First-principles data

the gas-phase ion-pair formation e⁻ + Zn(MeCp) → Zn⁺ + MeCp⁻ + e⁻ was studied in B2GP-PLYP-D3(BJ)//ωB97X-D3(BJ) (remark: not checked against measurements), where its thermodynamic threshold energy at 0 K equals 8.25 eV.
Within LAK + Boltzmann transport with a constant mean free path, MgPt5As [P4/mmm] (r2SCAN structure) (remark: the same calculation in r2SCAN missed its lab check) is found to have a low-field Hall coefficient R_0 for H ∥ a at T = 295 K of 4.98 ×10⁻¹⁰ m³/C, an ordinary Hall coefficient R_0 in the low-field limit (T = 295 K, H ∥ c, negative for electrons) of 2.63 ×10⁻¹⁰ m³/C and an ordinary ⟨R_H⟩ (295 K, B → 0, orientation average) of 4.20 ×10⁻¹⁰ m³/C.
Within scalar-relativistic r²SCAN, an isolated system of one neutral calcium atom and one neutral gallium atom (lowest electronic state found, positive if the Ga end is positive) is found to have a dipole moment with the atoms 0.2 Å apart of 0.65 D, a dipole moment with the atoms 0.25 Å apart of 0.08 D, a dipole moment with the atoms 0.3 Å apart of -1.28 D, a dipole moment with the atoms 0.35 Å apart of -3.12 D, a dipole moment with the atoms 0.4 Å apart of -4.53 D and a dipole moment with the atoms 0.45 Å apart of -6.13 D.
Within DD-PBE0, O interstitial in amorphous In-Ga-Zn-O (In:Ga:Zn = 1:2:1) (mean over sites, Fermi level at the conduction band minimum, against ½O2) (remark: a learned potential made the glass; not checked against measurements, and a related check on crystals missed) is found to have an energy required to form the defect in charge state 0 of 0.93 eV and an energy required to form the defect in charge state -2 of -2.25 eV.
A surface Al atom (bonded to 6 Al, and to Cl of the adsorbate; 0.3 Å above the adsorbate-free surface's top heavy atom) beside the adsorbed product of the step MoCl5 → MoCl4* + Cl* on uncovered (111) face of aluminum (coverage 0.91 per nm²) was studied in RPBE ΔSCF on r²SCAN+rVV10 geometries (remark: its lab check passed, but had no case like this; the product may have lower forms), where its Al 2p3/2 core-electron binding energy (CEBE) from E_F on a scale anchored to one measured line equals 73.01 eV and its Al 2p3/2 BE shift from the substrate signal equals 0.37 eV.
O adatom on free-standing monolayer 2H-MoSe2 was studied in r²SCAN+rVV10, where its favored charge state with the Fermi energy at the gap centre equals 0.00 e.
Within r2SCAN meta-GGA, antipolar orthorhombic (Pbca) ZrO2 with Gd on 12.5% of the cation sites, Ge on 6.25% of the cation sites and compensating vacancies on 3.12% of the O sites (stress-free, one quasi-random Zr26Gd4Ge2O62 cell) (remark: not checked against measurements) is found to have a shortest edge length of the pseudo-cubic unit cell of 5.114 Å, an intermediate pseudocubic lattice parameter of 5.140 Å and a longest pseudocubic lattice parameter of 5.270 Å.
an isolated system of one neutral helium atom and one neutral lead atom (lowest electronic state found, classical scattering by the repulsive part of the potential, He striking Pb at rest, by laboratory energy) was studied in scalar-relativistic r²SCAN (remark: not checked against measurements), where its nuclear stopping cross section per target atom at a projectile energy of 102 eV equals 7.49 eV Å², its nuclear stopping cross section per target atom at a projectile energy of 306 eV equals 11.5 eV Å², its nuclear stopping cross section per target atom at a projectile energy of 1019 eV equals 16.3 eV Å² and its nuclear stopping cross section per target atom at a projectile energy of 3058 eV equals 19.3 eV Å².
Within r2SCAN meta-GGA, Cl on O's site in amorphous In-Ga oxide (In:Ga = 2:1) (charge -1, as a chloride ion, with two electrons trapped near it, with Cl bonded to Ga at 2.19 Å, Ga at 2.59 Å) (remark: a learned potential made the glass; in a larger cell the conduction band may take its electrons) is found to have a maximum harmonic wavenumber ν̃_max of the defect atoms, host held fixed of 342 cm⁻¹ and a net atomic charge of that Cl from Bader analysis of -0.65 e.
Within PBE0-D3(BJ)/SMD//B3LYP-D4 with no outer waters, the aqueous conversion of [Hf(CH3O3S)(OH)3(H2O)2] (distorted octahedral, singlet, ligand bound by 1 sulfuryl O) to [Hf(CH3O3S)(OH)3(H2O)] (octahedral, singlet, ligand bound by 2 sulfuryl O) (balanced by liquid water; ligand, in any protonation state: methanesulfonate) (remark: not checked against measurements) is found to have a standard free energy change ΔG° at 25 °C of 16.1 kJ/mol.
Within rev-vdW-DF2, a single Mo adatom on monolayer h-BN (remark: the same calculation in r2SCAN+rVV10 missed its lab check on barriers) is found to have an E_d (hopping, easiest direction) of 0.001 eV.
The reaction NH2* + imidazole → N2C3H3* + NH3 on a-Si3N4 with 4.3 NH2/nm² and 4.3 NH/nm² (1.16 nm² cell, gas at 10 Pa) was studied in transition-state theory on r²SCAN+rVV10 (remark: this method missed its lab check on sticking probabilities; its edge-sharing tetrahedra may be unusually reactive; one patch of a glass that a learned potential made; other bonds change too; the slab has a lower form; with estimated vibrations), where its log10 of the net rate per site in s⁻¹ at 150 °C, for this reaction in the absence of competing ones equals -10.4, its log10 of the net rate per site in s⁻¹ at 250 °C, for this reaction in the absence of competing ones equals -8.5, its log10 of the net rate per site in s⁻¹ at 350 °C, for this reaction in the absence of competing ones equals -7.2 and its log10 of the net rate per site in s⁻¹ at 450 °C, for this reaction in the absence of competing ones equals -6.3.